PBE0-D3(BJ) run on gaseous WCp(CO)2(NO) finished: dipole moment = 4.54 D, HOMO energy = -6.31 eV, computed HOMO-LUMO gap = 4.51 eV, zero-point energy = 289.1 kJ/mol, standard entropy at 298 K = 445 J/(mol K), harmonic wavenumber of the strongest infrared band = 1822 cm-1
ωB97M-V without VV10//ωB97X-D3(BJ) run on gaseous AlH(OH), name: hydrido(hydroxo)aluminium finished: dipole moment = 1.62 D
ωB97M-V without VV10//ωB97X-D3(BJ) run on gaseous SiF2(NH2)2, name: diaminodifluorosilane finished: dipole moment = 2.46 D
ωB97M-V without VV10//ωB97X-D3(BJ) run on gaseous SiCl(OH)3, name: chlorotrihydroxysilane finished: dipole moment = 0.65 D